interstitial O near the a-Al2O3/a-In3GaZn2O8 interface, 6.2 Å into amorphous In3GaZn2O8 from interface 2, bonded to 1 In + 2 O at charge +2 and to 2 In + 1 Zn at charge -2
functional: HISS
remark: one site in one model; the glass itself may hold the carrier; the defect moves or rebonds away from this site; not converged with the cell's size; its depth differs with its charge; the same calculation in HSE06 missed its lab check
transition level above valence band of amorphous In3GaZn2O8 (0/-2): 2.24 eV

Cu substituting for In near the a-HfO2/a-In3GaZn2O8 interface, at a depth of 0.6 Å in amorphous In3GaZn2O8 from interface 2, 6-fold coordinated by O
functional: r2SCAN meta-GGA
remark: one site in one model; the glass itself may hold the carrier; not converged with the cell's size
transition level above valence band of amorphous In3GaZn2O8 (0/-1): 0.89 eV